Computed values

Fe₃Co₂Pt in P-3m1, trigonal by r2SCAN → density of states within about 0.2 eV of the Fermi energy 0.831 states/eV per atom, electron spin polarization in an energy window around E_F -67.58 %, maximum spin magnetic moment on a single atom 3.078 μ_B
Sr₂RuNbO₆ in I4/m, tetragonal, +1.5% biaxial strain in the (001) plane, other dimensions held by PBEsol+D3(BJ)-ATM → density of states within about 0.2 eV of the Fermi energy 0.335 states/eV per atom, electron spin polarization in an energy window around E_F -71.73 %, maximum spin magnetic moment on a single atom 0.571 μ_B, total energy per atom referenced to zero strain 7.381 meV atom⁻¹, mean in-plane normal stress in the tension-positive convention 6.191 GPa